DFT results

Within r²SCAN, Ta4HfBa3O15 in Pc is found to have a mean Ba Bader volume of 22.6 Å3, a mean Hf Bader volume of 10.0 Å3, a mean Ta Bader volume of 9.0 Å3 and a mean O Bader volume of 14.0 Å3.
Within r2SCAN+rVV10, PtLa8P3Te4 in R-3m is found to have a 5d-projected electron count per La site in the occupied bands of 2.0, a 4f-projected electron count per La site in the occupied bands of 0.2, a La 4f-band center vs. EF (occupied states) of -2.37 eV, a 5d-projected electron count per Pt site in the occupied bands of 8.9, a Pt 5d-band center vs. EF (occupied states) of -3.62 eV and a 3p-projected electron count per P site in the occupied bands of 3.8.
Within r2SCAN shifted to the HSE06 gap, Ho2(C2O4)(HPO3)2·4H2O in P-1 (remark: 4f levels left out) is found to have an absorption threshold for vertical transitions at α = 1 μm⁻¹ of 5.69 eV, a calculated excess of the optical onset over the energy gap of 0.08 eV, an absorption threshold for vertical transitions at α = 10 μm⁻¹ of 6.44 eV, a direct absorption coefficient at 589 nm of 0.00 per μm and a photovoltaic efficiency limit of a 0.5 μm film from direct optical transitions of 0.0 %.
Within r²SCAN, Ga3MnCa2 in P6_3/mmc is found to have a 3d-projected electron count per Mn site in the occupied bands of 5.5, a Mn 3d-band center vs. EF (occupied states) of -3.07 eV, a 4s-projected electron count per Ga site in the occupied bands of 1.3, a Ga 4s-band center vs. EF (occupied states) of -6.14 eV, a 4p-projected electron count per Ga site in the occupied bands of 2.8 and a Ga 4p-band center vs. EF (occupied states) of -2.46 eV.
In4AuEu in Cmcm was studied in r²SCAN, where its unsigned on-site spin magnetic moment (Eu, w/ SOC) equals 6.83 Bohr magnetons.
VFeO4 in P-1 was studied in r2SCAN+U+rVV10, where its spacing between the uppermost valence band and the next one of like spin equals 0.02 eV.
Within r²SCAN, ZnPt8Ni2 in C2/m is found to have a formation energy of -0.18 eV per atom.
Within r2SCAN+rVV10, LiBeInBr4 in P21/m is found to have an electron effective mass me* at 6° from c of 0.69 m_0, an electron mass parallel to the b-axis of 0.76 m_0 and an effective mass of electrons at an angle of 6° to the normal of the (100) plane of 5.0 m_0.
Within r²SCAN, CaAg5Zn2 in Immm is found to have a DOS at EF of 0.33 per eV per atom.
Bi2In4Ba3 in C2/m was studied in r2SCAN+rVV10, where its rigidity modulus equals 17.4 GPa, its modulus of elasticity in tension equals 44.3 GPa, its Poisson coefficient equals 0.27, its theoretical density equals 6.79 g/cc, its incompressibility K equals 30.2 GPa and its AU equals 1.5.
Within r2SCAN+rVV10 shifted to the HSE06 gap, C24H22N4O6 in P-1 is found to have a refractive index extrapolated to infinite wavelength of 1.91, a high-frequency dielectric constant of 3.64, a RI at 589 nm of 2.04, a birefringence Δn at long wavelengths of 0.659, a Δn at 589 nm of 0.885 and an absorption threshold for vertical transitions at α = 1 μm⁻¹ of 2.76 eV.
NiMgCa2Ba in P4/mmm was studied in r²SCAN, where its ħω_p equals 2.96 eV, its RMS Fermi velocity equals 4.61 ×10⁵ m/s, its figure of merit ρ0λ equals 27.2 ×10⁻¹⁶ Ω m², its minimum unscreened plasma frequency equals 2.85 eV, its maximum plasma frequency equals 3.18 eV and its ρλ along the most favorable axis equals 23.5 ×10⁻¹⁶ Ω m².
InTa4Te6Se2 in Imm2 was studied in r2SCAN+rVV10, where its net magnetization equals 0.08 Bohr magnetons per atom.
La2MnSbO7 in Imma was studied in r2SCAN+U, where its effective mass of electrons along the crystallographic c axis equals 0.98 m_0, its electron effective mass along [100] equals 0.99 m_0 and its electron mass parallel to the b-axis equals 1.2 m_0.
CdZnTeSe in R3m was studied in r2SCAN+rVV10, where its main component Vzz of the EFG tensor at Cd equals 0.154 ×10²¹ V/m², its cadmium electric field gradient (EFG) asymmetry parameter equals 0.00, its main component Vzz of the EFG tensor at Zn equals -0.74 ×10²¹ V/m², its zinc electric field gradient (EFG) asymmetry parameter equals 0.00, its magnitude of CQ(Zn) equals 2.17 MHz and its maximum zinc nuclear quadrupole resonance (NQR) frequency equals 0.652 MHz.
Zn3CuPd12 in P4/mmm was studied in r²SCAN, where its 4d-projected electron count per Pd site in the occupied bands equals 9.4, its Pd 4d-band center vs. EF (occupied states) equals -2.64 eV, its 3d-projected electron count per Cu site in the occupied bands equals 9.7, its Cu 3d-band center vs. EF (occupied states) equals -2.17 eV, its 3d-projected electron count per Zn site in the occupied bands equals 10 and its Zn 3d-band center vs. EF (occupied states) equals -7.00 eV.